DFT results

HSE06 ΔSCF on r²SCAN geometries gives a vacancy of O next to a vacancy of Ti in tetragonal SrTiO3 in I4/mcm (charge -2, on the O site with 2 Ti at 1.96 Å and 4 Sr at 2.67 to 2.85 Å, atom: Sr with 12 O at 2.64 to 3.15 Å, 3.1 Å from the defect) (remark: such values missed their lab check, which had only other elements) a core-level Sr 3d binding-energy shift (relative to the perfect crystal) of 0.12 eV.